Calculated properties

[r2SCAN + SOC] BaIn2 (Imma), holes (remark: The undoped crystal's own electrons and holes change the coefficient by 10 μV/K or more up to 10²¹ per cm³ at 300 K, up to 10²¹ at 600 K and up to 10²¹ at 900 K, and the second set's often at heavier doping and lower temperature too. Those values hang on the overlap, and on giving electrons and holes the same relaxation time. r2SCAN can close a real gap. HSE06 gives these bands no gap): thermoelectric power at 600 K and a carrier density of 1e+18 cm⁻³ = 3 uV/K, thermoelectric power at 600 K and a carrier density of 1e+19 cm⁻³ = 3 uV/K, thermoelectric power at 600 K and a carrier density of 1e+20 cm⁻³ = 4 uV/K, thermoelectric power at 600 K and a carrier density of 1e+21 cm⁻³ = 16 uV/K
[HSE06 + SOC] Ag₆CrSiO₈ (I4₁/amd), positive charge carriers (holes): thermoelectric power at 600 K and a carrier density of 1e+18 cm⁻³ = 585 uV/K, thermoelectric power at 600 K and a carrier density of 1e+19 cm⁻³ = 419 uV/K, thermoelectric power at 600 K and a carrier density of 1e+20 cm⁻³ = 228 uV/K, thermoelectric power at 600 K and a carrier density of 1e+21 cm⁻³ = 59 uV/K
[HSE06 + SOC] SiO2 (Cc), holes: thermoelectric power at 600 K and a carrier density of 1e+18 cm⁻³ = 799 uV/K, thermoelectric power at 600 K and a carrier density of 1e+19 cm⁻³ = 601 uV/K, thermoelectric power at 600 K and a carrier density of 1e+20 cm⁻³ = 402 uV/K, thermoelectric power at 600 K and a carrier density of 1e+21 cm⁻³ = 205 uV/K
[r2SCAN + SOC] Sr₄OF₆ (P4₂/nmc), conduction electrons: thermoelectric power at 600 K and a carrier density of 1e+18 cm⁻³ = -508 uV/K, thermoelectric power at 600 K and a carrier density of 1e+19 cm⁻³ = -312 uV/K, thermoelectric power at 600 K and a carrier density of 1e+20 cm⁻³ = -135 uV/K
[r2SCAN + SOC] La₃CuSnSe₇ (P6₃), positive charge carriers (holes): thermoelectric power at 600 K and a carrier density of 1e+18 cm⁻³ = 638 uV/K, thermoelectric power at 600 K and a carrier density of 1e+19 cm⁻³ = 440 uV/K, thermoelectric power at 600 K and a carrier density of 1e+20 cm⁻³ = 247 uV/K, thermoelectric power at 600 K and a carrier density of 1e+21 cm⁻³ = 74 uV/K
[HSE06 + SOC] HgC4N2H4Cl2 (C2/m), electrons: thermoelectric power at 600 K and a carrier density of 1e+18 cm⁻³ = -652 uV/K, thermoelectric power at 600 K and a carrier density of 1e+19 cm⁻³ = -454 uV/K, thermoelectric power at 600 K and a carrier density of 1e+20 cm⁻³ = -260 uV/K, thermoelectric power at 600 K and a carrier density of 1e+21 cm⁻³ = -92 uV/K
[r2SCAN + SOC] MgAl2H8 (P-3m1), holes: thermoelectric power at 600 K and a carrier density of 1e+18 cm⁻³ = 792 uV/K, thermoelectric power at 600 K and a carrier density of 1e+19 cm⁻³ = 593 uV/K, thermoelectric power at 600 K and a carrier density of 1e+20 cm⁻³ = 396 uV/K, thermoelectric power at 600 K and a carrier density of 1e+21 cm⁻³ = 206 uV/K
[r2SCAN + SOC] CaAlTaO₅ (C2/c), conduction electrons: thermoelectric power at 600 K and a carrier density of 1e+18 cm⁻³ = -734 uV/K, thermoelectric power at 600 K and a carrier density of 1e+19 cm⁻³ = -536 uV/K, thermoelectric power at 600 K and a carrier density of 1e+20 cm⁻³ = -340 uV/K, thermoelectric power at 600 K and a carrier density of 1e+21 cm⁻³ = -160 uV/K